First-principles data

[hybrid DFT (HSE06)] Mn2BrCl3 (space group C2/m): largest unsigned sphere-projected magnetic moment among manganese sites = 4.50 μB
[DFT (r2SCAN)] Sc₃SiTe₂ (space group C2/m, #12): bare plasma frequency ωpl = 3.19 eV, root mean square (RMS) electron velocity on the Fermi surface = 4.62 ×10⁵ m/s, ρ0 × λ = 23.3 ×10⁻¹⁶ Ω m², ħω_p,min = 2.66 eV, largest principal plasma frequency = 3.46 eV, electrical resistivity times electron mean free path (ρ·λ) for transport along the best axis = 20.1 ×10⁻¹⁶ Ω m²
[DFT (r2SCAN)] SrNi2Al3 (space group Cmcm): color coordinate L* = 74, CIELAB a* (+ red, − green) = 1, b* value = 1, chroma C* = 1
[r²SCAN+U shifted to the HSE06 gap] double perovskite UMnSr₂O₆: calculated absorption onset relative to the band gap = 0.72 eV, E_onset (direct absorption, α = 10/μm) = 3.23 eV, direct optical absorption coefficient α at λ = 589 nm = 0.00 per μm, theoretical maximum power conversion efficiency of a 0.5 μm thick solar cell from direct absorption = 4.4 %
[DFT (r2SCAN)] IrRhTa₆ (space group Pm3̄, #200): C11 = 501 GPa, C12 = 122 GPa, C44 = 96.8 GPa
[r²SCAN+U] TaCr₂MnO₈ (space group Cmmm, #65): total magnetic moment per atom = 0.00 μ_B/atom
[r²SCAN+rVV10] MgRb₆Cl₈ (space group Fm3̄m, #225): electron effective mass = 0.53 m_e
[r²SCAN+U] Sr2MnHfO6 (space group I4/m): total magnetic moment per atom = 0.00 μ_B/atom
[r²SCAN+rVV10] CdHg₂TeSe₂ (space group Cmc2₁, #36): Fermi-level DOS projected onto Hg 5d orbitals (per eV per Hg atom) = 0.00, Fermi-level DOS projected onto Cd 4d orbitals (per eV per Cd atom) = 0.00, Fermi-level DOS projected onto Te 5s orbitals (per eV per Te atom) = 0.00, Fermi-level DOS projected onto Te 5p orbitals (per eV per Te atom) = 0.003, Fermi-level DOS projected onto Se 4p orbitals (per eV per Se atom) = 0.003
[DFT (r2SCAN)] tau-boride Ni₂₁B₆Sb₂: ε′(633 nm) = -4.2, Im(ε) at 633 nm = 18
[DFT (r2SCAN)] dirubidium carbonate (space group P2₁/c, #14): C11 = 64.1 GPa, C12 = 19.5 GPa, C13 = 18.7 GPa, C22 = 46.0 GPa, C23 = 22.7 GPa, C33 = 20.6 GPa
[r²SCAN+U] N₂H₈NaCrF₆ (space group Fm3̄m, #225): electron occupation of the 2p subshell per fluorine atom = 5.7, centre of gravity of the occupied F 2p states with respect to the top of the valence band = -3.35 eV
[DFT (r2SCAN)] AuV2S4 (space group Imm2): bulk modulus = 59 GPa
[DFT (r2SCAN)] CuInSeS (space group I212121): modulus of elasticity in shear = 25.2 GPa, Young's modulus = 67.2 GPa, Poisson's coefficient ν = 0.33, mass density = 5.26 g/cm³, bulk modulus B = 67.1 GPa, AU = 0.99
[DFT (r2SCAN)] Zn₂Fe (space group Cmcm, #63): absorption cross section per unit volume of a small sphere in water from 400 to 700 nm = 16 μm²/μm³, absorption cross section per unit volume of a small sphere in water from 700 to 1350 nm = 5.3 μm²/μm³
[DFT (r2SCAN)] Ni₃Fe₄ (space group I4/mmm, #139): interband part of Im ε(ω) at a photon energy of 0.5 eV = 41, interband part of Im ε(ω) at a photon energy of 0.75 eV = 25, interband part of Im ε(ω) at a photon energy of 1 eV = 21, interband part of Im ε(ω) at a photon energy of 1.25 eV = 25, interband part of Im ε(ω) at a photon energy of 1.5 eV = 22, interband part of Im ε(ω) at a photon energy of 2 eV = 21
[r²SCAN+U] MoNbMg₂O₆ (space group R3, #146): first-order pressure coefficient of the electronic gap = -8.0 meV/GPa, calculated dE_g/d ln V = 1.44 eV, calculated derivative of the smallest direct gap with respect to ln V = 1.06 eV, normalized volume derivative of the magnetic moment, (V/M)(dM/dV) = 0.15, bulk modulus B = 180 GPa
[DFT (r2SCAN)] Al₃PdIrNiZr₃ (space group P6̄, #174): ρ × λ (worst axis) = 145 ×10⁻¹⁶ Ω m²
[r²SCAN+rVV10] ordered Sn₂Se₂.₅S₀.₅ (space group C2/m, #12): total DOS at the Fermi energy calculated with SOC = 0.28 per eV per atom
[DFT (r2SCAN)] Ga₂La₃Ca (space group Pmc2₁, #26): average atomic basin volume of calcium from Bader analysis = 17.0 Å^3, average atomic basin volume of lanthanum from Bader analysis = 27.9 Å^3, average atomic basin volume of gallium from Bader analysis = 37.9 Å^3
[DFT (r2SCAN)] ZrAl2Ge2 (space group Cmcm): ε′(633 nm) = 8.4, Im(ε) at 633 nm = 39
[DFT (r2SCAN)] Al₄Ga₃Ca (space group P4/mmm, #123): Fermi-level DOS projected onto Ca 3d orbitals (per eV per Ca atom) = 0.11, Fermi-level DOS projected onto Ga 4s orbitals (per eV per Ga atom) = 0.066, Fermi-level DOS projected onto Ga 4p orbitals (per eV per Ga atom) = 0.14, Fermi-level DOS projected onto Al 3p orbitals (per eV per Al atom) = 0.11
[DFT (r2SCAN)] alpha-lithium alanate: mean Bader effective charge QB of Li = 0.89 e, mean Bader effective charge QB of Al = 2.31 e, mean Bader effective charge QB of H = -0.80 e
[DFT (r2SCAN)] Zr2Au2Ga3 (space group Cmcm): color coordinate L* = 81, CIELAB a* (+ red, − green) = -1, b* value = 1, chroma C* = 1